DFT results

[PET-OMAD-S (machine-learned potential)] Pd2Au6Al (C2/m), (100) surface, 14.1 Å film: surface energy = 1.2 J/m²
[HSE06] Al3Nb2Ni(10-10) surface (P63/mmc), film thickness 8.9 Å (remark: doubtful: it includes the strain energy of another functional's geometry): surface energy = 2.3 J/m²
[WC] AuO(110) surface (P21/c), film thickness 7.8 Å (remark: doubtful: it includes the strain energy of another functional's geometry): surface energy = 1.3 J/m²
[EAM (force field)] CuMoTi(100) surface (P4/nmm), film thickness 7.8 Å: surface energy = 2.0 J/m²
[r2SCAN] Au2BaSi(110) surface (I41/amd), film thickness 5.6 Å: surface energy = 0.7 J/m²
[r2SCAN+SOC] Ca2RhZn3(10-10) surface (P63/mmc), film thickness 9.2 Å (remark: doubtful: it includes the strain energy of another functional's geometry): surface energy = 0.8 J/m²
[SOGGA] Pd3Se2 (Cmcm), (100) surface, 5.4 Å film (remark: doubtful: it includes the strain energy of another functional's geometry): surface energy = 0.7 J/m²
[HSE06] Al3Y4Zn(110) surface (P4/mmm), film thickness 10.0 Å (remark: doubtful: it includes the strain energy of another functional's geometry): surface energy = 1.1 J/m²
[r2SCAN+rVV10] La3NiSn(10-10) surface (P63/mmc), film thickness 6.4 Å: surface energy = 0.8 J/m²
[HSE06] Te2Ti6Zn(10-10) surface (P-62m), film thickness 18.3 Å (remark: doubtful: it includes the strain energy of another functional's geometry): surface energy = 1.5 J/m²
[HSE12s] V5Si (Cmmm), (010) surface, 12.2 Å film (remark: doubtful: it includes the strain energy of another functional's geometry): surface energy = 3.3 J/m²
[PBEsol] Ti2NbIn (Fm-3m), (110) surface, 11.6 Å film: surface energy = 2.0 J/m²
[PET-OMat-S (machine-learned potential)] MoNiO4(110) surface (Cmcm), film thickness 9.4 Å: surface energy = 2.3 J/m²
[r2SCAN] Al2C(11-20) surface (P-3m1), film thickness 6.2 Å: surface energy = 2.0 J/m²
[PBEsol] ordered Cd0.2Hg0.8Te(100) surface (Imm2), film thickness 6.9 Å (remark: doubtful: the cells may differ in a second way, such as a distortion that only some of them made, so their differences needn't come from the stated change): surface energy = 0.2 J/m²
[r2SCAN+D3(BJ)] GaZr2(10-10) surface (P63/mmc), film thickness 4.2 Å: surface energy = 2.2 J/m²
[vdW-DF2] Co2NiPd(11-20) surface (P-6m2), film thickness 7.7 Å (remark: doubtful: it includes the strain energy of another functional's geometry): surface energy = 1.4 J/m²
[PBEsol] HgZn2Se3 (Cc), (010) surface, 12.3 Å film: surface energy = 0.3 J/m²
[r2SCAN+D3(BJ)-ATM] Sc3Te4(001) surface (C2/m), film thickness 6.3 Å (remark: doubtful: it includes the strain energy of another functional's geometry): surface energy = 1.1 J/m²
[r2SCAN+rVV10+SOC] MgN4WZn2(100) surface (I-42m), film thickness 9.4 Å (remark: doubtful: it includes the strain energy of another functional's geometry): surface energy = 2.5 J/m²
[GAM] Ni4P2Ta(001) surface (P42/mnm), film thickness 7.0 Å (remark: doubtful: it includes the strain energy of another functional's geometry): surface energy = 2.1 J/m²
[HSE06] Zr2TiC2 (C2/m), (010) surface, 4.7 Å film (remark: doubtful: it includes the strain energy of another functional's geometry): surface energy = 1.8 J/m²
[HSE06] AgIn4Rh5(110) surface (P4/mmm), film thickness 9.0 Å (remark: doubtful: it includes the strain energy of another functional's geometry): surface energy = 1.4 J/m²
[MEAM (force field)] MoPt5(010) surface (Cmmm), film thickness 11.8 Å: surface energy = 2.1 J/m²